With r²SCAN on r²SCAN+rVV10 geometries, we obtain for a C atom (bonded to 3 H and C; one of 2 alike) of intact adsorbed Ru(EtCp)2 on bare monoclinic HfO2(001) (coverage 0.95 per nm²) (remark: the surface is metastable, as it has a lower form; partly dissociated, with a bond stretched by over 18%; a bond of the surface opens) a ground-state Bader charge of C of 0.03 e, a Bader charge on C in the core-hole state, including the charge of the hole of -1.08 e, a screening electrons gained by the adsorbate with the core hole (Bader count, which overstates charge transfer) of 0.15 and a range of initial-state C 1s core-level shifts among like atoms (max − min) of 0.12 eV.